Computed values

triclinic C9H4Cl3IO in P-1 by DFT (LDA) -> computed smallest direct gap 3.429 eV
rhombohedral CaCdPH in R-3m by DFT (LDA) -> computed smallest direct gap 1.469 eV
alpha-lithium nitride, +2% isotropic strain within the (0001) plane by hybrid DFT (HSE06) -> computed smallest direct gap 2.173 eV
monoclinic Ge2H6Zn in P21/c by HSE06+D3 -> computed smallest direct gap 3.886 eV
tetragonal ZnY2SiN4 in I-42m by DFT (r2SCAN) -> computed smallest direct gap 2.159 eV
monoclinic C6H5NO3 in P21/m, at p = 1 GPa by rev-vdW-DF2 -> computed smallest direct gap 2.720 eV
monoclinic AgCNS in C2/c, -3% uniaxial strain parallel to [100] by hybrid DFT (HSE06) -> computed smallest direct gap 3.843 eV
monoclinic KSbBr4 in C2/m by r²SCAN+D3(BJ) -> computed smallest direct gap 2.053 eV
SnInScTe4, 2D sheet by HSEsol -> computed smallest direct gap 1.132 eV
AgC6F5 in Cmcm by evGW@r²SCAN -> computed smallest direct gap 6.135 eV
monoclinic ClBr in P21/c by rev-vdW-DF2 -> computed smallest direct gap 1.235 eV
orthorhombic carbon dioxide in Pbcn, at p = 3 GPa by r²SCAN0 -> computed smallest direct gap 9.641 eV